First-principles data

1. tetragonal Ca3Cl2Cu2O4 (I4/mmm), (101) surface, 3.8 Å slab: SevenNet-l3i5 (machine-learned potential) surface energy 0.67 J/m²
2. B1 InSe, (110) surface, 4.2 Å slab: DFT (PBE) surface energy 0.24 J/m²